HSE06 run on Ag₄AuPd (C2/m, monoclinic), neutral vacancy on the silver sublattice (VAg) (next to 7 Ag, 2 Au and 3 Pd), 36-atom supercell, elemental reference states (remark: doubtful: it includes the strain energy of another functional's geometry) finished: formation energy = 0.87 eV
MS-PBEl run on Pt₁₄HfMg (P4/mmm, tetragonal), neutral boron interstitial defect (Bᵢ), 32-atom supercell, elemental reference states (remark: doubtful: it includes the strain energy of another functional's geometry) finished: formation energy = -0.49 eV
LDA run on VRb₂Br₆ (Fm3̄m, cubic) finished: density of states within about 0.4 eV of the Fermi level = 0.428 states/eV per atom, spin polarisation near the Fermi level = 94.74 %, largest spin moment on one atom = 1.046 μB
PBEsol run on ZnRu₂La₂ (C2/m, monoclinic), neutral antisite lanthanum on the ruthenium sublattice (LaRu), calculated in a cell of 30 atoms finished: density of states within about 0.4 eV of the Fermi level = 0.738 states/eV per atom
HSE06 run on HfPtPdCu (I-4m2), neutral Pd-on-Pt antisite, 32-atom cell finished: density of states within about 0.4 eV of the Fermi level = 0.298 states/eV per atom
SevenNet-0 (machine-learned potential) run on hafnium nitride(101̄0) surface (P6₃/mmc, hexagonal), d_slab = 13.5 Å finished: surface energy = 1.95 J/m2
r2SCAN run on Zr3Pt2AuAl3 (P-62m), (10-10) surface, 17.7 Å film finished: mean distance to the nearest neighbour = 2.660 Å, distance between the film's outermost nuclei = 16.36 Å, shortest distance between two atoms = 2.517 Å
PBEsol run on Al₂BAs₃(0 1 0) surface (Imm2, orthorhombic), d_slab = 17.1 Å finished: surface energy = 1.03 J/m2
rVV10 run on Zn₂IrTa (F4̄3m, cubic) (remark: doubtful: it includes the strain energy of another functional's geometry) finished: formation energy = -0.22 eV/atom
optPBE-vdW run on ordered Mg₀.₇₅Hg₀.₂₅S (Cmmm, orthorhombic), phosphorus-on-sulfur substitution (PS) (next to 2 Hg and 4 Mg), 1 in every 16 substituted (remark: doubtful: it includes the strain energy of another functional's geometry) finished: substitution energy = 2.41 eV
MACE-MPA-0 (machine-learned potential) run on Sr6MgAg (I4/mmm), (100) surface, 14.3 Å film finished: surface energy = 0.32 J/m2
HSE06 run on monoclinic gadolinium niobate(1 1 0) surface, d_slab = 14.4 Å finished: electron affinity = 1.17 eV
LDA run on Ru₄WV₅(1 0 1) surface (P4/mmm, tetragonal), d_slab = 11.7 Å finished: work function = 3.85 eV
PBEsol run on AlNiCoNb (F4̄3m, cubic) finished: bulk modulus = 203 GPa
r2SCAN+D3(BJ) run on SiS (Cmc21) finished: volume = 22.1 Å³/atom
PBEsol run on Al₂Co₂Ti(112̄0) surface (R3m, rhombohedral), d_slab = 8.2 Å (remark: doubtful: the cells may differ in a second way, such as a distortion that only some of them made, so their differences needn't come from the stated change) finished: density of states within about 0.2 eV of the Fermi level = 0.995 states/eV per atom, spin polarisation near the Fermi level = -12.80 %, largest spin moment on one atom = 0.934 μB
HSE06 run on Cu₂Pt(0 0 1) surface (I4₁/amd, tetragonal), d_slab = 5.6 Å finished: density of states within about 0.2 eV of the Fermi level = 0.295 states/eV per atom
LDA run on Fe₂WV(1 1 0) surface (P4/mmm, tetragonal), d_slab = 7.8 Å finished: density of states within about 0.2 eV of the Fermi level = 1.056 states/eV per atom
vdW-DF-cx run on Nb₂Ru₃Cu₃ (P3̄m1, trigonal) finished: density of states within about 0.4 eV of the Fermi level = 0.594 states/eV per atom
r2SCAN run on Sc₅YN₆ (P4/mmm, tetragonal), neutral antisite yttrium on the scandium sublattice (YSc) (site 3 of 3), calculated in a cell of 48 atoms finished: mean outward shift of the defect site's first shell of neighbours = 0.064 Å, largest shift of a host atom = 0.083 Å
SCAN run on MgBiO3 (R3), Lu substituting for Mg (site 2 of 2), 1 in 8 (remark: doubtful: it includes the strain energy of another functional's geometry) finished: substitution energy = -2.44 eV
SG4 run on InTi₈(0 0 1) surface (I4/mmm, tetragonal), d_slab = 7.8 Å finished: density of states within about 0.2 eV of the Fermi level = 1.459 states/eV per atom
PBE0+SOC run on Rh₃HfB (Pm3̄m, cubic) finished: theoretical widest gap near the Fermi level = 0.678 eV, theoretical gap between filled and empty levels = 0.678 eV
SevenNet-l3i5 (machine-learned potential) run on In3Ga2PAs4 (Cm), (010) surface, 8.3 Å film finished: surface energy = 0.49 J/m2
r2SCAN run on BaPtAl2 (R3m), (11-20) surface, 6.5 Å film finished: theoretical band gap = 0.00 eV
HISS run on Fe3N2 (Pnma), (001) surface, 22.0 Å film finished: largest spin moment on one atom = 3.450 μB
PBEsol run on Pd₃La₂Si₃ (Pmmn, orthorhombic), platinum-on-palladium substitution (PtPd) (site 1 of 3), 1 in every 12 substituted finished: density of states within about 0.4 eV of the Fermi level = 0.607 states/eV per atom
HSE06+D3(BJ) run on Nb₅TaC₃Se₆ (Cm, monoclinic) finished: theoretical band gap = 0.00 eV
r2SCAN+D3(BJ)-ATM+SOC run on SnCuAgTe₃ (P2₁/m, monoclinic), neutral antisite copper on the tellurium sublattice (CuTe) (next to 3 Ag, 2 Sn and 1 Te), 24-atom supercell, elemental reference states (remark: doubtful: it includes the strain energy of another functional's geometry) finished: formation energy = 1.22 eV
r2SCAN run on TaZr₃N₂ (Cmcm, orthorhombic) finished: volume = 15.3 Å³/atom
PET-OMat-S (machine-learned potential) run on ordered AgInSe₁.₅Te₀.₅ (C2, monoclinic), arsenic-on-tellurium substitution (AsTe), 1 in every 4 substituted finished: substitution energy = 0.92 eV
r2SCAN run on BeAg2Cl4 (I-42m) finished: elastic constant C44 = 2.52 GPa, highest zone-centre vibration of the computed cell = 530.6 cm⁻¹, Poisson's ratio (Hill average) = 0.459, longitudinal speed of sound in a polycrystal = 2.534 km/s, transverse speed of sound in a polycrystal = 0.701 km/s, elastic Debye temperature = 80.54 K